First-principles data

We ran r²SCAN+rVV10 on a C atom (in C5H5Ru; bonded to H, 2 C and Ru; one of 5 alike) of the adsorbed product of the step O-H* + RuCp2 → O-Ru(C5H5)* + CpH on hydroxylated α-Al2O3(0001), with 15.3 bridging OH per nm² (coverage 0.73 per nm²) (remark: the product may have lower forms) and found that its carbon–hydrogen bond length is 1.08 Å, its smallest bonded C–C distance is 1.43 Å, its longest C–C bond length is 1.44 Å, its carbon–ruthenium bond length is 2.09 Å and its z coordinate relative to the highest non-hydrogen atom of the slab without adsorbate is 3.1 Å.